Simulation summary

ferroelectric Pca2_1 Hf0.5Zr0.5O2(111) film sandwiched between Ru(0001) electrodes under short-circuit conditions, 6 cation planes thick, ordered alloy, hcp Ru strained to fit the film, abrupt single-domain model, polarization counted from cubic fluorite, with W in place of all the outermost cations and 1 O added for each outermost cation at its top interface, polarized away from the top interface, planes counted from the interface that the polarization points away from / r2SCAN+rVV10 (remark: not checked against measurements; the film became distorted at an interface) / LDOS at EF (cation plane 1): 0.99 per eV per cation / LDOS at EF (cation plane 2): 0.012 per eV per cation / LDOS at EF (cation plane 3): 0.00054 per eV per cation / LDOS at EF (cation plane 4): 0.00033 per eV per cation / LDOS at EF (cation plane 5): 0.0058 per eV per cation / LDOS at EF (cation plane 6): 0.11 per eV per cation
a shorted capacitor of polar (Pca21) Hf0.5Zr0.5O2 (001) between Mo(110) electrodes, 8 cation planes thick, ordered alloy, bcc Mo strained to fit the film, abrupt single-domain model, polarization counted from cubic fluorite, with 1 O removed for each outermost cation at its top interface, polarized away from the top interface, planes counted from the interface that the polarization points away from / r2SCAN+rVV10 (remark: not checked against measurements) / LDOS at EF (cation plane 1): 0.27 per eV per cation / LDOS at EF (cation plane 2): 0.016 per eV per cation / LDOS at EF (cation plane 3): 0.0014 per eV per cation / LDOS at EF (cation plane 4): 9.8e-05 per eV per cation / LDOS at EF (cation plane 5): 4.9e-05 per eV per cation / LDOS at EF (cation plane 6): 0.00059 per eV per cation